First-principles data

HSE06 ΔSCF on r²SCAN+rVV10 geometries gives a Cl atom (bonded to Ta; Cl-Ta 2.34 Å; one of 4 alike) of intact adsorbed TaCl5 on dimerized (100) surface of Si₀.₅Ge₀.₅ with (2×1) periodicity and one hydrogen atom adsorbed on each dimer atom (coverage = 0.82/nm2) (remark: not checked against measurements; one random arrangement of the alloy) a Cl 2p3/2 core-level shift vs. the mean of the 5 Cl atoms bonded to Ta in gas-phase TaCl₅ of -2.35 eV.

r²SCAN ΔSCF on r²SCAN+rVV10 geometries predicts that a Cl atom (in Cl3Si; bonded to Si; accepting 2 H bonds from N; one of 3 alike) of the adsorbed product of the step N-H* + SiCl4 → N-SiCl3* + HCl on TiN(111), with a full layer of NH in the places of the next N (coverage 1.08 per nm²) (remark: not checked against measurements; an idealized termination; the product may have lower forms) has a Cl 2p3/2 binding energy shift relative to Cl bonded to Si in gas-phase SiCl₄ (work function of the adsorbate-free surface added) of -3.71 eV, a Cl 2p3/2 BE shift, initial-state part (adsorbate-free surface WF added, reference: Cl bonded to Si in gas-phase SiCl₄) of -1.80 eV and a Cl 2p3/2 BE shift due to final-state effects, referenced to Cl bound to Si in SiCl₄ vapor (WF of the adsorbate-free surface added to the BE) of -1.91 eV.

all-electron r²SCAN ΔSCF on r²SCAN+rVV10 geometries gives a Cl atom (bonded to Cl; one of 2 alike) of gaseous chlorine (Cl2) (single molecule in vacuum) a Cl 2p3/2 XPS chemical shift referenced to the Cl atom bonded to H in the free HCl molecule of 0.51 eV.

PBEsol ΔSCF on r²SCAN+rVV10 geometries gives a Cl atom (in Cl2HSi; bonded to Si, and to La of the surface; one of 2 alike) of reacted SiHCl3 (split into Cl2HSi (on La and O) and Cl (on La)) on pristine hexagonal La₂O₃(0001) (coverage = 0.83/nm2) (remark: not checked against measurements; other products may be lower; a little less sure, as it converged slowly) a Cl 2p3/2 XPS chemical shift referenced to the Cl atom bonded to Si in the free SiHCl₃ molecule of -1.92 eV.

RPBE ΔSCF on r²SCAN+rVV10 geometries gives a Cl atom (in Cl4MoO; bonded to Mo) of reacted MoOCl4 (split into Cl4Mo (on N and Ta) and O (on Ta)) on distorted, bare (100) slab of cubic TaN (coverage = 0.65/nm2) (remark: not checked against measurements; the thin slab distorts; the surface is metastable, as it has a lower form; the slab is probably too thin, so it may be 0.4 eV off; other products may be lower) a Cl 2p3/2 binding energy shift relative to Cl bonded to Mo in gas-phase MoOCl₄ (work function of the adsorbate-free surface added) of -5.13 eV.

r²SCAN ΔSCF on r²SCAN+rVV10 geometries predicts that a Cl atom (in Cl3Hf; bonded to Hf, and to In of the surface) of reacted HfCl4 (split into Cl3Hf (on In and O) and Cl (on In)) on hydroxylated (111)-oriented slab of bixbyite In₂O₃ with 3.4 bridged OH groups per nm² (coverage = 0.56/nm2) (remark: not checked against measurements; other products may be lower) has a Cl 2p3/2 XPS chemical shift referenced to the Cl atom bonded to Hf in the free HfCl₄ molecule of -3.42 eV, an initial-state contribution to the chlorine 2p3/2 chemical shift from chlorine bonded to hafnium in HfCl₄ vapour of -2.09 eV and a core-hole screening part of the Cl 2p3/2 CLS relative to Cl bonded to Hf in an isolated HfCl₄ molecule of -1.33 eV.

r²SCAN ΔSCF on r²SCAN+rVV10 geometries predicts that a Cl atom (in Cl4Hf; bonded to Hf; Cl-Hf 2.37 Å) of reacted HfCl4 (turned into Cl4H2HfS (with H2S from the slab, on S and Zn)) on zinc-blende ZnS(110), with one H2S for each top Zn, a third of them split into SH and H (coverage 0.82 per nm²) (remark: not checked against measurements; the surface is metastable, as it has a lower form; other products may be lower) has a Cl 2p3/2 XPS chemical shift referenced to the Cl atom bonded to Hf in the free HfCl₄ molecule of -2.25 eV, an initial-state contribution to the chlorine 2p3/2 chemical shift from chlorine bonded to hafnium in HfCl₄ vapour of -0.90 eV and a core-hole screening part of the Cl 2p3/2 CLS relative to Cl bonded to Hf in an isolated HfCl₄ molecule of -1.35 eV.

RPBE ΔSCF on r²SCAN+rVV10 geometries predicts that a Cl atom (bonded to Si; one of 2 alike) of intact adsorbed SiMeCl3 on O-precovered Ru(0001) (0.25 ML, hcp sites, 2×2) (coverage = 0.99/nm2) (remark: not checked against measurements; at best metastable, as a reacted form is lower; the hole is probably overscreened in this small cell; a charge-transfer final state, so the main line may lie higher) has a core-level Cl 2p3/2 binding-energy shift (relative to Cl bonded to Si in gaseous SiMeCl3, after adding the adsorbate-free surface's work function) of -0.73 eV.

HSE06 ΔSCF on r²SCAN+rVV10 geometries predicts that a Cl atom (bonded to Hf of the surface; accepting an H bond from N) of reacted Cl2 (split into Cl (on Hf) and Cl (on N)) on aminated monoclinic HfO2(001), with 3.8 bridging NH2 and 3.8 bridging OH per nm² (coverage 0.95 per nm²) (remark: not checked against measurements; the surface is metastable, as it has a lower form; other products may be lower) has a Cl 2p3/2 binding energy minus that of Cl bonded to Cl in gaseous Cl₂ of -5.73 eV.

RPBE ΔSCF on r²SCAN+rVV10 geometries gives a Cl atom (in ClMoO2; bonded to Mo, and to Cu of the surface) of the adsorbed product of the step MoO2Cl2 → MoO2Cl* + Cl* on adsorbate-free Cu (110) facet (coverage = 0.93/nm2) (remark: not checked against measurements; not fully relaxed in its magnetic state; the product may have lower forms) a Cl 2p3/2 binding energy shift relative to Cl bonded to Mo in gas-phase MoO₂Cl₂ (work function of the adsorbate-free surface added) of -3.16 eV.

PBEsol ΔSCF on r²SCAN+rVV10 geometries predicts that a Cl atom (bonded to Mo; accepting an H bond from O; Cl-Mo 2.42 Å) of intact adsorbed MoO2Cl2 on amorphous Ta₂O₅ surface at a coverage of 4.7 OH per nm² (coverage = 0.79/nm2) (remark: not checked against measurements; one small patch, and a learned potential made the glass; the surface is metastable, as it has a lower form) has a Cl 2p3/2 XPS chemical shift referenced to the Cl atom bonded to Mo in the free MoO₂Cl₂ molecule of -3.71 eV.

PBEsol ΔSCF on r²SCAN+rVV10 geometries predicts that a Cl atom (bonded to Mo, and to Al of the surface; one of 4 alike) of intact adsorbed MoCl5 on adsorbate-free Al (111) facet (coverage = 0.91/nm2) (remark: not checked against measurements; may be in another magnetic state) has a Cl 2p3/2 binding energy shift relative to Cl bonded to H in gas-phase HCl (work function of the adsorbate-free surface added) of -4.99 eV.

PBEsol ΔSCF on r²SCAN+rVV10 geometries gives a Cl atom (in Cl2OV; bonded to V; accepting an H bond from O; Cl-V 2.29 Å) of the adsorbed product of the step O-H* + VOCl3 → O-VOCl2* + HCl on α-Al₂O₃ (0001) (hydroxylated, bridging OH: 15.3 nm⁻²) (coverage = 0.73/nm2) (remark: not checked against measurements; the product may have lower forms) a Cl 2p3/2 XPS chemical shift referenced to the Cl atom bonded to V in the free VOCl₃ molecule of -4.05 eV.

r²SCAN ΔSCF on r²SCAN+rVV10 geometries gives a Cl atom (bonded to Ti, and to Al of the surface; one of 2 alike) of intact adsorbed TiCl4 on F/AlN(0001) at θ = 0.75 F per surface Al (coverage = 1.00/nm2) (remark: not checked against measurements; the slab has an unscreened polarization field; a bond of the surface opens) a Cl 2p3/2 XPS chemical shift referenced to the Cl atom bonded to Ti in the free TiCl₄ molecule of -0.51 eV, an initial-state contribution to the chlorine 2p3/2 chemical shift from chlorine bonded to titanium in TiCl₄ vapour of 0.52 eV and a core-hole screening part of the Cl 2p3/2 CLS relative to Cl bonded to Ti in an isolated TiCl₄ molecule of -1.03 eV.

RPBE ΔSCF on r²SCAN+rVV10 geometries predicts that a Cl atom (bonded to Si) of intact adsorbed SiMeCl3 on adsorbate-free Mo (110) facet (coverage = 0.89/nm2) (remark: not checked against measurements; at best metastable, as a reacted form is lower; the hole is probably overscreened in this small cell; a charge-transfer final state, so the main line may lie higher) has a core-level Cl 2p3/2 binding-energy shift (relative to Cl bonded to Si in gaseous SiMeCl3, after adding the adsorbate-free surface's work function) of -0.96 eV.

r²SCAN ΔSCF on r²SCAN+rVV10 geometries predicts that a Cl atom (bonded to Al; one of 3 alike) of intact adsorbed AlCl3 on low (α) cristobalite SiO₂(101) with 4.9 Si-H per nm² (coverage = 0.61/nm2) (remark: not checked against measurements) has a Cl 2p3/2 XPS chemical shift referenced to the Cl atom bonded to Al in the free AlCl₃ molecule of -2.02 eV, an initial-state contribution to the chlorine 2p3/2 chemical shift from chlorine bonded to aluminum in AlCl₃ vapour of -1.24 eV and a core-hole screening part of the Cl 2p3/2 CLS relative to Cl bonded to Al in an isolated AlCl₃ molecule of -0.78 eV.

PBEsol ΔSCF on r²SCAN+rVV10 geometries gives a Cl atom (bonded to Ta; Cl-Ta 2.24 Å) of intact adsorbed TaCl5 on (0001) face of beta-Si₃N₄ with surface densities of 6.0 nm⁻² F and 6.0 nm⁻² NH (coverage = 0.67/nm2) (remark: not checked against measurements) a Cl 2p3/2 core-level shift vs. the mean of the 5 Cl atoms bonded to Ta in gas-phase TaCl₅ of -0.47 eV.

r²SCAN ΔSCF on r²SCAN+rVV10 geometries predicts that a Cl atom (bonded to 3 W of the surface; one of 3 alike) of reacted InCl3 (split into In (on W) and 3 × Cl (on W)) on bare W(110) (coverage 0.88 per nm²) (remark: not checked against measurements; other products may be lower) has a Cl 2p3/2 binding energy shift relative to Cl bonded to In in gas-phase InCl₃ (work function of the adsorbate-free surface added) of -1.42 eV, a Cl 2p3/2 BE shift, initial-state part (adsorbate-free surface WF added, reference: Cl bonded to In in gas-phase InCl₃) of 1.53 eV and a Cl 2p3/2 BE shift due to final-state effects, referenced to Cl bound to In in InCl₃ vapor (WF of the adsorbate-free surface added to the BE) of -2.95 eV.

HSE06 ΔSCF on r²SCAN+rVV10 geometries gives a Cl atom (bonded to Ta, and to Ge of the surface) of intact adsorbed TaCl5 on p(2×2) asymmetric-dimer reconstruction of clean Ge(100) (coverage = 0.78/nm2) (remark: not checked against measurements) a Cl 2p3/2 core-level shift vs. the mean of the 5 Cl atoms bonded to Ta in gas-phase TaCl₅ of -2.35 eV.

HSE06 ΔSCF on r²SCAN+rVV10 geometries gives a Cl atom (bonded to Hf, and to C of the surface) of intact adsorbed HfCl4 on unpassivated diamond (100) 2×1 with symmetric dimers (coverage = 0.99/nm2) (remark: not checked against measurements; a lower magnetic state wasn't used) a Cl 2p3/2 XPS chemical shift referenced to the Cl atom bonded to Hf in the free HfCl₄ molecule of -0.29 eV.

r²SCAN ΔSCF on r²SCAN+rVV10 geometries predicts that a Cl atom (in Cl3Zr; bonded to Zr) of reacted ZrCl4 (split into Cl3Zr (on Ga and O) and Cl (on Ga)) on bare β-Ga2O3(010) (coverage 0.73 per nm²) (remark: not checked against measurements; the surface is metastable, as it has a lower form; other products may be lower) has a Cl 2p3/2 XPS chemical shift referenced to the Cl atom bonded to Zr in the free ZrCl₄ molecule of -2.34 eV, an initial-state contribution to the chlorine 2p3/2 chemical shift from chlorine bonded to zirconium in ZrCl₄ vapour of -1.36 eV and a core-hole screening part of the Cl 2p3/2 CLS relative to Cl bonded to Zr in an isolated ZrCl₄ molecule of -0.98 eV.

RPBE ΔSCF on r²SCAN+rVV10 geometries gives a Cl atom (bonded to S; one of 2 alike) of intact adsorbed SOCl2 on (111) surface of iridium with 25% of its fcc hollows occupied by oxygen in a 2×2 superstructure (coverage = 0.98/nm2) (remark: not checked against measurements; at best metastable, as a reacted form is lower) a Cl 2p3/2 binding energy shift relative to Cl bonded to S in gas-phase SOCl₂ (work function of the adsorbate-free surface added) of -2.94 eV.

PBEsol ΔSCF on r²SCAN+rVV10 geometries predicts that a Cl atom (bonded to Ti of the surface) of reacted SiHCl3 (split into Cl2HSi (on O and Ti) and Cl (on Ti)) on pristine anatase TiO₂(101) (coverage = 0.86/nm2) (remark: not checked against measurements; other products may be lower) has a Cl 2p3/2 XPS chemical shift referenced to the Cl atom bonded to Si in the free SiHCl₃ molecule of -3.34 eV.

HSE06 ΔSCF on r²SCAN+rVV10 geometries gives a Cl atom (bonded to Si) of intact adsorbed SiH2Cl2 on hydroxylated m-ZrO₂(1̄11) at a bridging OH coverage of 4.5 nm⁻² (coverage = 0.75/nm2) (remark: not checked against measurements; at best metastable, as a reacted form is lower; a bond of the surface opens) a Cl 2p3/2 XPS chemical shift referenced to the Cl atom bonded to Si in the free SiH₂Cl₂ molecule of -3.53 eV.